DFT results

At the DD-PBE0 level, interstitial H in amorphous In-Ti oxide (In:Ti = 5:1) (Fermi level at the conduction band minimum, against ½H2) (remark: a learned potential made the glass; the activation energy is too high, to judge by measurements on In-Ga-Zn oxides) shows a spread (σ) between samples of the lowest formation energy plus long-range migration barrier, charge +1 of 0.06 eV.